Computed values

PBE0-D3(BJ)//ωB97X-D3(BJ) predicts that gaseous RuBr2(CO) (name: dibromo(carbonyl)ruthenium) (remark: not checked against measurements) has a VIE of 9.06 eV, a vertical electron affinity (VEA) of 2.96 eV, an adiabatic electron affinity (EA_a) of 3.11 eV and a vertical detachment energy of the anion of 3.20 eV.